First-principles data

Q: What does DFT (PBEsol) give for a (001) film of Ta2W (about 10 Å thick, with Nb for the outermost Ta)?
A: The work function is 3.89 eV.

Task: estimate the PET-MAD-S 1.6 (machine-learned potential) result for Sc3AsS in P2_1/m, no. 11.
Answer: bulk modulus 78 GPa

Q: What does r2SCAN meta-GGA give for the Fe3Al(100) surface in I4/mmm, no. 139 (4.0 Å thick)?
A: The magnetic moment is 1.88 μB per atom.

Task: estimate the r2SCAN+D3(BJ) result for a sheet of ordered WS0.5Te1.5 in Pm, no. 6 (thickness 1 layer) (remark: doubtful).
Answer: ionization energy 4.88 eV

Q: What does HSE06 hybrid DFT give for the TaNbCrRu(110) surface in P4mm, no. 99 (10.9 Å thick)?
A: The calculated band gap is 0.00 eV.

Task: estimate the HSE06 hybrid DFT result for La2Co2BC3 in P1, no. 1 (remark: doubtful: it includes the strain energy of another functional's geometry).
Answer: formation energy -0.17 eV per atom

Task: estimate the WC result for Ga4NPAs2 in I-42m, no. 121 (remark: doubtful: it includes the strain energy of another functional's geometry).
Answer: formation energy -0.27 eV per atom

Task: estimate the HSE06 hybrid DFT result for the NaAcPo2(11-20) surface in R-3m, no. 166 (9.6 Å thick).
Answer: calculated band gap 1.98 eV